Simulation summary

Compound & Theory & Conduction band offset E_c(In0.6875Ga0.3125As) − E_c(GaAs0.375Sb0.625) [eV] & Valence band offset E_v(GaAs0.375Sb0.625) − E_v(In0.6875Ga0.3125As) [eV] & Computed bandgap of GaAs0.375Sb0.625 [eV] & Computed bandgap of In0.6875Ga0.3125As [eV] \\
\hline
GaAs1−xSbx (x = 0.625)–InxGa1−xAs (x = 0.6875) heterointerface (substrate: GaAs0.375Sb0.625(110)) & HSE06+SOC & -0.573 & 0.434 & 0.607 & 0.469 \\